Computed values

Compound; System; Functional; Remark; E_ads of the molecule (negative = bound) [eV]
methylated amorphous SiO2 (a model of SiOCH), with 2.8 Si-CH3 and 1.4 OH per nm²; AsH3 adsorbed, 1.45 nm² cell; rev-vdW-DF2//r²SCAN+rVV10; "not checked against measurements; one patch of a glass that a learned potential made; the slab may have a lower form"; -0.36